First-principles data

Within r2SCAN with HSE06 band edges, an Asᵢ center in ordered Hf₀.₅Zr₀.₅O₂ (Cmmm, No. 65) (remark: a lower state may be missing; the host's gap may be too narrow; the carriers probably lie mostly on the host's atoms) is found to have a transition level above valence band (-1/-3) of 3.69 eV and a transition level below conduction band (-1/-3) of 1.60 eV.